the gas-phase reaction AlH2(EtCp) → AlH + EtCpH, EtCpH: 1-ethylcyclopentadiene by ωB97M(2)//PBE0-D3(BJ) (remark: not checked against measurements) => molar enthalpy of reaction at 298 K 200.2 kJ mol⁻¹
gas-phase reaction Rh(iPr-amd)3 → Rh(iPr-amd)2 + iPr-amd, iPr-amd: N,N'-diisopropylacetamidinato by r2SCAN-D4//PBE0-D3(BJ) (remark: not checked against measurements) => bond strength as the dissociation enthalpy at T = 298 K 258.6 kJ mol⁻¹
gaseous Fe(CO)4(PEt3) by PBE0-D3(BJ) => total dipole moment 5.48 D, energy of the highest occupied molecular orbital -6.38 eV, computed H-L gap 5.89 eV, zero-point vibrational energy 622.4 kJ mol⁻¹, S°(298 K) 597 J/(mol K), strongest infrared absorption peak, harmonic wavenumber 2043 cm^-1
molybdenum cluster (n = 3) on a monolayer WSe2 support, lowest-energy 3D or upright configuration by r2SCAN+rVV10 => minimum intra-cluster Mo-Mo bond length 2.08 Å, shortest distance to a surface Se atom 2.50 Å, cluster charge by Bader (QTAIM) partitioning 0.62 e, Hirshfeld-partitioned net spin moment on the supported cluster 1.2 Bohr magnetons, cluster–support adhesion energy, E_adh (gas-phase cluster fixed in the adsorbed geometry as reference, positive for binding) 2.46 eV
gaseous MoCpH(CO)3, name: tricarbonyl(cyclopentadienyl)hydridomolybdenum by r2SCAN-D4//ωB97X-D3(BJ) (remark: not checked against measurements) => first vertical ionization energy 8.06 eV, adiabatic ionization potential 7.78 eV, adiabatic electron affinity EA_ad (anion undergoes rearrangement) 0.64 eV, VDE of the rearranged anion 1.81 eV
the gas-phase dissociative ionization e⁻ + Hf(O)H2 → Hf(O)H + H⁺ + 2 e⁻ by r2SCAN-D4//ωB97X-D3(BJ) (remark: not checked against measurements) => reaction threshold energy from thermochemistry at 0 K 16.51 eV
electron-attachment-induced cleavage of vapor-phase RhH(CO) into neutral Rh(CO) and the atomic hydrogen anion by ωB97M-V//ωB97X-D3(BJ) (remark: not checked against measurements) => reaction threshold energy from thermochemistry at 0 K 1.88 eV
4H-SiC in P63mc, interstitial B, 4H polytype, charge +3, no free-carrier scattering, 1e20 defects/cm³, averaged over directions by r2SCAN + T-matrix and Boltzmann transport (remark: this method missed its lab check on dopants that give free carriers; the defect's scattering is probably a little low) => κ_lat(200 K) 633 W/m-K, κ_lat(400 K) 202 W/m-K, κ_lat(600 K) 124 W/m-K